Formula; Case; Functional; Remark; Ground-state Bader charge of Xe [e]; Final-state partial charge on Xe from Bader analysis, including the charge of the core hole [e]; Change in adsorbate Bader electron population from the ground state to the core-hole state (overestimates electron transfer)
bare, unpassivated (10-10) AlN; Xe atom (bonded to Al of the surface) of reacted XeF2 (split into Xe (on Al) and 2 × F (on Al)), coverage 1.08 per nm²; r2SCAN on r2SCAN+rVV10 geometries; other products may be lower; 0.02; 0.91; 0.12